Calculated properties

formula; symmetry; case; method; γ_surf [J/m2]; expt.
rutile-type TaO2 (1 0 0); -; top layer O, then Ta; r2SCAN; 1.58; -
Ce2 N2 Se1 (0001); P-3m1; top layer half a layer of Se, then Ce; r2SCAN; 1.05; -
Mg2 O9 V4 (1 0 -1); C2/c; top layer half a layer of O, then half a layer of O and O; r2SCAN; 1.28; -
C15 LuFe2; Fd-3m; (110) surface, ending in half a plane of Fe over LuFe; r2SCAN; 1.80; -
Fe2 Nd1 Si2 (1 0 1); I4/mmm; top layer half a layer of Nd, then Fe; r2SCAN; 1.81; -
Ba2Ir2Ga2B; C2/m; (100) surface, ending in Ga over Ir; r2SCAN; 1.02; -
Nb2 Pd1 Ru1 Sn2 (1 1 0); I-42d; top layer Nb2 Pd1 Ru1 Sn2, then Nb2 Pd1 Ru1 Sn2; r2SCAN; 1.99; -
Cs2YbCl4; I4/mmm; (110) surface, ending in half a plane of Cl over Cs2YbCl2; r2SCAN+rVV10; 0.43; -
MnSnF6; R-3; (0001) surface, ending in half a plane of Mn over 3 F; r2SCAN+U; 0.68; -
ordered CuIn0.5Ga0.5O2 (01-11); P-3m1; top layer half a layer of Ga, then O; r2SCAN; 0.97; -
Ca1 O1 (2 1 0); -; top layer Ca1 O1, then Ca1 O1; r2SCAN; 1.27; Ca1 O1 (Fm-3m): mean surface energy = 1.31 J/m² (298 K, surface enthalpy)
Co1 Ga1 V6 (1 1 0); Pm-3; top layer half a layer of V, then 2 V and CoGa; r2SCAN; 2.98; -
Ta5 Te2 (0 0 1); I4/mmm; top layer Te, then Ta; r2SCAN+rVV10; 0.27; -
beta-SrSi2 (0 0 1); -; top layer Si, then Sr; r2SCAN; 1.11; -
BaPdSi2; Pmmn; (001) surface, ending in Ba over 2 Si; r2SCAN; 0.58; -
angelellite (Fe4O3(AsO4)2); -; (1 0 -2) surface plane, top layer O, then O and O; r2SCAN+U; 0.71; -
C1 F2 La2 (0001); P-3m1; top layer F, then La; r2SCAN; 0.33; -
zircon-type YbVO4 (1 0 0); -; top layer O, then YbVO2; r2SCAN; 0.65; -
Ba1 Cu1 La1 Te3 (0 0 1); Pnma; top layer Ba, then Te; r2SCAN+rVV10; 0.56; -
Tl2MnF5·H2O (0 1 0); Cmcm; top layer 2 F, then 2 Tl; r2SCAN+U+rVV10; 0.37; -
As1 B1 Ba1 S4 (1 0 0); Pnma; top layer S, then BAs, 2 S and S; r2SCAN+rVV10; 0.33; -
fcc Ca (1 1 0); -; top layer half a layer of Ca, then Ca; r2SCAN; 0.60; -
Mn1 O8 Pd2 Zn2 (3 1 -1); C2/m; top layer O, then O and PdO; r2SCAN; 1.17; -
YCuO3; Pbcm; (100) surface, ending in YO2 over O; r2SCAN; 1.07; -